Relaxed structures from a DFT study of Be on Ga's site next to Mn on Ga's site in GaN (P63mc)

They can include metastable forms, forms that only their symmetry keeps from distorting, and reference structures, such as a clean host or a free molecule. Many lattices were held, and may come from another functional. Learned potentials proposed many of the starting structures, and made any amorphous part.

A supercell with the defect (1 Be, 34 Ga, 1 Mn and 36 N atoms, charge +1, net moment 2 μB), relaxed in r2SCAN:
72
Lattice="-7.9599 2.7574 5.1846 7.9599 -2.7574 5.1846 4.7759 8.2721 5.1846" pbc="T T T"
N 0.009 1.817 1.953
Ga -1.593 0.918 2.595
Ga 1.611 0.937 2.596
N 6.369 -1.842 4.543
N 1.585 0.933 4.54
N 4.772 0.927 4.549
N -3.186 3.672 4.549
N 0.005 3.679 4.547
N 3.202 3.697 4.548
N -1.631 0.931 4.56
Ga -3.267 1.831 5.141
Ga 4.809 -0.904 5.176
Ga -0.021 1.843 5.188
Ga 6.385 1.835 5.182
Ga 3.18 1.857 5.196
Ga -1.595 4.583 5.183
Ga 1.602 4.595 5.19
Ga 4.806 4.644 5.169
Ga 3.262 7.347 5.182
N 4.773 -0.922 7.119
N -0.019 1.83 7.142
N 3.17 1.836 7.147
N 6.377 1.851 7.139
N -4.781 4.606 7.131
N -1.601 4.575 7.14
N 1.587 4.6 7.144
N 4.774 4.589 7.13
N 0.008 7.362 7.117
N 3.217 7.351 7.141
N -3.284 1.786 7.17
N 7.958 4.72 7.173
N 6.494 7.28 7.2
Ga -1.584 0.894 7.792
Ga 1.587 0.895 7.804
Ga 4.77 0.924 7.774
Ga 7.966 0.913 7.779
Ga -3.205 3.707 7.792
Ga 0.002 3.669 7.788
Ga 3.175 3.674 7.784
Ga 6.339 3.676 7.792
Ga 9.586 3.685 7.797
Ga -1.587 6.431 7.773
Ga 1.601 6.441 7.776
Ga 4.778 6.403 7.78
Ga -4.777 6.45 7.78
Mn 7.931 6.457 7.766
Ga -0.014 9.203 7.779
N 7.963 6.436 9.604
N 0.008 3.647 9.739
N 3.174 3.662 9.738
N 6.371 3.677 9.734
N 9.587 3.686 9.736
N -1.577 6.432 9.734
N 4.764 6.427 9.723
N 1.566 6.46 9.741
N -0.113 9.258 9.722
N 1.593 0.778 9.76
N -3.057 9.256 9.761
Be -1.578 10.1 10.126
Ga -0.029 7.428 10.325
Ga 6.334 7.372 10.345
Ga 0.041 1.783 10.359
Ga 3.144 1.794 10.353
Ga 1.582 4.602 10.365
Ga 4.764 4.586 10.382
Ga 7.977 4.564 10.359
Ga 3.174 7.356 10.369
N 1.58 4.621 12.322
N 4.781 4.6 12.332
N 3.198 7.348 12.324
N 6.375 7.35 12.272
Ga 4.808 6.439 12.99

A supercell with the defect (1 Be, 34 Ga, 1 Mn and 36 N atoms, charge +1, net moment 2 μB), relaxed in HSE06:
72
Lattice="-7.9599 2.7574 5.1846 7.9599 -2.7574 5.1846 4.7759 8.2721 5.1846" pbc="T T T"
N 0.013 1.815 1.955
Ga -1.59 0.917 2.595
Ga 1.615 0.949 2.606
N 6.37 -1.842 4.545
N 1.585 0.936 4.546
N -3.187 3.671 4.55
N 0.004 3.679 4.547
N 3.203 3.698 4.549
N -1.632 0.93 4.56
N 4.773 0.928 4.55
Ga -3.27 1.831 5.136
Ga 4.814 -0.901 5.175
Ga -0.023 1.844 5.188
Ga 6.385 1.837 5.183
Ga 3.183 1.859 5.197
Ga -1.596 4.581 5.184
Ga 1.601 4.593 5.189
Ga 4.807 4.646 5.168
Ga 3.262 7.347 5.181
N 4.777 -0.922 7.118
N -0.022 1.83 7.143
N 3.174 1.836 7.147
N 6.378 1.852 7.14
N -4.78 4.607 7.133
N -1.602 4.574 7.142
N 1.587 4.598 7.145
N 4.775 4.589 7.131
N 3.22 7.349 7.142
N 0.008 7.359 7.116
N -3.29 1.784 7.173
N 7.957 4.723 7.175
N 6.505 7.274 7.247
Ga -1.584 0.892 7.794
Ga 1.587 0.898 7.794
Ga 4.773 0.923 7.773
Ga 7.966 0.915 7.778
Ga -3.206 3.708 7.794
Ga 0 3.668 7.789
Ga 3.174 3.673 7.784
Ga 6.337 3.676 7.794
Ga 9.587 3.685 7.798
Ga -1.587 6.431 7.773
Ga 1.6 6.439 7.775
Ga 4.769 6.395 7.789
Ga -4.776 6.452 7.779
Mn 7.928 6.458 7.776
Ga -0.011 9.202 7.768
N 7.968 6.433 9.612
N 0.007 3.647 9.741
N 3.173 3.662 9.739
N 6.37 3.676 9.735
N 9.588 3.684 9.737
N -1.577 6.434 9.735
N 4.762 6.427 9.729
N 1.564 6.46 9.741
N -0.111 9.256 9.712
N 1.593 0.782 9.752
N -3.06 9.255 9.752
Be -1.58 10.102 10.07
Ga -0.031 7.43 10.322
Ga 6.333 7.374 10.343
Ga 0.041 1.782 10.359
Ga 3.145 1.792 10.352
Ga 1.581 4.601 10.364
Ga 4.764 4.584 10.383
Ga 7.977 4.559 10.358
Ga 3.17 7.357 10.369
N 1.58 4.621 12.324
N 4.782 4.599 12.332
N 3.195 7.349 12.324
N 6.376 7.351 12.269
Ga 4.806 6.439 12.98

A supercell with the defect (1 Be, 34 Ga, 1 Mn and 36 N atoms, charge +1, net moment 2 μB), relaxed in PBEsol:
72
Lattice="-7.9599 2.7574 5.1846 7.9599 -2.7574 5.1846 4.7759 8.2721 5.1846" pbc="T T T"
N 0.008 1.817 1.952
Ga -1.593 0.918 2.595
Ga 1.61 0.937 2.594
N 6.368 -1.841 4.542
N 1.585 0.931 4.537
N 4.772 0.927 4.549
N -3.186 3.672 4.549
N 0.005 3.679 4.547
N 3.201 3.696 4.548
N -1.629 0.931 4.559
Ga -3.265 1.83 5.141
Ga 4.808 -0.904 5.174
Ga -0.02 1.842 5.187
Ga 6.384 1.835 5.182
Ga 3.179 1.856 5.196
Ga -1.595 4.582 5.184
Ga 1.601 4.595 5.189
Ga 4.805 4.643 5.168
Ga 3.26 7.347 5.181
N 4.772 -0.922 7.118
N -0.018 1.83 7.142
N 3.169 1.835 7.148
N 6.376 1.851 7.138
N -4.781 4.606 7.131
N -1.601 4.575 7.14
N 1.587 4.6 7.144
N 4.774 4.589 7.128
N 0.008 7.362 7.116
N 3.217 7.352 7.14
N -3.289 1.783 7.173
N 7.958 4.726 7.175
N 6.498 7.276 7.178
Ga -1.585 0.894 7.791
Ga 1.587 0.893 7.808
Ga 4.77 0.923 7.773
Ga 7.965 0.913 7.779
Ga -3.206 3.705 7.792
Ga 0.002 3.668 7.788
Ga 3.175 3.674 7.784
Ga 6.339 3.677 7.792
Ga 9.587 3.686 7.796
Ga -1.587 6.431 7.773
Ga 1.601 6.441 7.775
Ga 4.778 6.402 7.777
Ga -4.777 6.451 7.78
Mn 7.93 6.458 7.76
Ga -0.015 9.204 7.783
N 7.96 6.438 9.591
N 0.007 3.649 9.739
N 3.175 3.663 9.738
N 6.371 3.677 9.733
N 9.586 3.686 9.736
N -1.576 6.433 9.734
N 4.766 6.428 9.72
N 1.568 6.459 9.741
N -0.11 9.256 9.724
N 1.593 0.779 9.765
N -3.058 9.255 9.766
Be -1.576 10.098 10.165
Ga -0.027 7.427 10.325
Ga 6.334 7.372 10.346
Ga 0.04 1.785 10.359
Ga 3.145 1.795 10.353
Ga 1.582 4.601 10.364
Ga 4.765 4.587 10.382
Ga 7.976 4.566 10.357
Ga 3.175 7.356 10.368
N 1.579 4.621 12.322
N 4.781 4.601 12.333
N 3.199 7.347 12.323
N 6.375 7.35 12.272
Ga 4.81 6.44 12.994

A supercell with the defect (1 Be, 34 Ga, 1 Mn and 36 N atoms, charge +1, net moment 2 μB), relaxed in RPBE:
72
Lattice="-7.9599 2.7574 5.1846 7.9599 -2.7574 5.1846 4.7759 8.2721 5.1846" pbc="T T T"
N 0.005 1.817 1.952
Ga -1.596 0.919 2.596
Ga 1.608 0.929 2.582
N 6.365 -1.841 4.542
N 1.585 0.929 4.529
N -3.185 3.673 4.549
N 0.007 3.679 4.548
N 3.203 3.698 4.549
N -1.631 0.932 4.561
N 4.77 0.927 4.55
Ga -3.267 1.831 5.139
Ga 4.803 -0.905 5.174
Ga -0.018 1.841 5.186
Ga 6.385 1.833 5.182
Ga 3.176 1.856 5.196
Ga -1.594 4.583 5.184
Ga 1.601 4.596 5.19
Ga 4.806 4.645 5.168
Ga 3.264 7.347 5.181
N 4.767 -0.923 7.119
N -0.015 1.827 7.143
N 3.165 1.834 7.15
N 6.377 1.85 7.139
N -4.781 4.607 7.13
N -1.6 4.574 7.14
N 1.587 4.602 7.144
N 4.775 4.587 7.128
N 6.49 7.281 7.116
N 0.008 7.366 7.117
N 3.216 7.353 7.14
N -3.285 1.785 7.17
N 7.96 4.722 7.173
Mn 7.926 6.46 7.744
Ga -1.583 0.893 7.79
Ga 1.587 0.887 7.82
Ga 4.769 0.924 7.772
Ga 7.966 0.911 7.779
Ga -3.206 3.707 7.793
Ga 0.003 3.667 7.788
Ga 3.175 3.675 7.784
Ga 6.339 3.675 7.792
Ga 9.589 3.685 7.796
Ga -1.586 6.431 7.772
Ga 1.601 6.443 7.775
Ga 4.784 6.407 7.766
Ga -4.777 6.452 7.78
Ga -0.02 9.207 7.793
N 7.954 6.441 9.581
N 0.008 3.645 9.739
N 3.175 3.663 9.739
N 6.372 3.678 9.735
N 9.588 3.689 9.736
N -1.575 6.43 9.734
N 4.768 6.428 9.712
N 1.567 6.46 9.742
N -0.122 9.263 9.736
N 1.593 0.763 9.778
N -3.044 9.262 9.779
Be -1.573 10.097 10.219
Ga -0.027 7.428 10.323
Ga 6.333 7.373 10.345
Ga 0.041 1.781 10.359
Ga 3.142 1.794 10.353
Ga 1.582 4.601 10.364
Ga 4.765 4.589 10.382
Ga 7.977 4.571 10.356
Ga 3.178 7.355 10.367
N 1.578 4.621 12.322
N 4.782 4.604 12.335
N 3.203 7.345 12.324
N 6.376 7.35 12.27
Ga 4.815 6.442 13.006
